First-principles data

BaMnB2O5 (P21/c) | r2SCAN+U | n-type DOS effective mass: 0.62 m₀ | effective DOS N_c (T = 300 K): 1.2e+19 cm^-3 | CB1–CB2 separation within the CBM spin channel: 0.78 eV | m_dh*: 17 m₀ | hole effective density of states (Nv) at 300 K: 1.7e+21 cm^-3 | energy offset ΔE to the next same-spin valence band: 0.39 eV
monoclinic RbAcSnS3 (#11) | r2SCAN+rVV10 | n-type DOS effective mass: 1.3 m₀ | effective DOS N_c (T = 300 K): 3.9e+19 cm^-3 | energy offset of the second conduction band from the first: 0.92 eV | hole effective mass m_h*: 1.3 m₀ | m_dh*: 6.9 m₀ | hole effective density of states (Nv) at 300 K: 4.6e+20 cm^-3
monoclinic Sr3CoRuO6 (#15) | r2SCAN+U | n-type DOS effective mass: 7.2 m₀ | effective DOS N_c (T = 300 K): 4.8e+20 cm^-3 | CB1–CB2 separation within the CBM spin channel: 0.02 eV | hole effective mass m_h*: 14 m₀ | m_dh*: 12 m₀ | hole effective density of states (Nv) at 300 K: 1e+21 cm^-3
Sr4FeOsO8 (Cmmm) | r2SCAN+U | n-type DOS effective mass: 5.8 m₀ | effective DOS N_c (T = 300 K): 3.5e+20 cm^-3 | CB1–CB2 separation within the CBM spin channel: 0.19 eV | hole effective mass m_h*: 2.2 m₀ | m_dh*: 4.0 m₀ | hole effective density of states (Nv) at 300 K: 2e+20 cm^-3
In3AsTeSe2 (Cm) | r2SCAN+rVV10 | n-type DOS effective mass: 0.11 m₀ | effective DOS N_c (T = 300 K): 9.5e+17 cm^-3 | energy offset of the second conduction band from the first: 0.85 eV | hole effective mass m_h*: 0.75 m₀ | m_dh*: 2.5 m₀ | hole effective density of states (Nv) at 300 K: 9.8e+19 cm^-3
monoclinic TlAcW2O8 (#15) | r²SCAN | n-type DOS effective mass: 2.5 m₀ | effective DOS N_c (T = 300 K): 9.8e+19 cm^-3 | energy offset of the second conduction band from the first: 0.12 eV | hole effective mass m_h*: 4.9 m₀ | m_dh*: 11 m₀ | hole effective density of states (Nv) at 300 K: 9.5e+20 cm^-3
trigonal CaCuMgF6 (#163) | r²SCAN | n-type DOS effective mass: 19 m₀ | effective DOS N_c (T = 300 K): 2.1e+21 cm^-3 | CB1–CB2 separation within the CBM spin channel: 0.00 eV | spin splitting between the conduction band edges: 3.54 eV | m_dh*: 15 m₀ | hole effective density of states (Nv) at 300 K: 1.5e+21 cm^-3
trigonal CuNbF6 (#163) | r²SCAN | n-type DOS effective mass: 12 m₀ | effective DOS N_c (T = 300 K): 1e+21 cm^-3 | energy offset of the second conduction band from the first: 0.00 eV | hole effective mass m_h*: 8.9 m₀ | m_dh*: 22 m₀ | hole effective density of states (Nv) at 300 K: 2.6e+21 cm^-3
Tl2HoErSe4 (P2/m) | r2SCAN+rVV10 | n-type DOS effective mass: 2.4 m₀ | effective DOS N_c (T = 300 K): 9.3e+19 cm^-3 | energy offset of the second conduction band from the first: 0.00 eV | hole effective mass m_h*: 0.28 m₀ | m_dh*: 0.31 m₀ | hole effective density of states (Nv) at 300 K: 4.3e+18 cm^-3
orthorhombic Ca5Sb2Te2 (#64) | r2SCAN+rVV10 | n-type DOS effective mass: 2.1 m₀ | effective DOS N_c (T = 300 K): 7.6e+19 cm^-3 | energy offset of the second conduction band from the first: 0.02 eV | hole effective mass m_h*: 0.36 m₀ | m_dh*: 0.44 m₀ | hole effective density of states (Nv) at 300 K: 7.3e+18 cm^-3
triclinic P2N7H12Br (#2) | r2SCAN+rVV10 | n-type DOS effective mass: 0.47 m₀ | effective DOS N_c (T = 300 K): 8.1e+18 cm^-3 | energy offset of the second conduction band from the first: 1.24 eV | hole effective mass m_h*: 2.8 m₀ | m_dh*: 3.9 m₀ | hole effective density of states (Nv) at 300 K: 1.9e+20 cm^-3
SrSi2-type BaSi2 | r²SCAN | n-type DOS effective mass: 2.5 m₀ | effective DOS N_c (T = 300 K): 1e+20 cm^-3 | energy offset of the second conduction band from the first: 0.52 eV | hole effective mass m_h*: 0.24 m₀ | m_dh*: 0.75 m₀ | hole effective density of states (Nv) at 300 K: 1.6e+19 cm^-3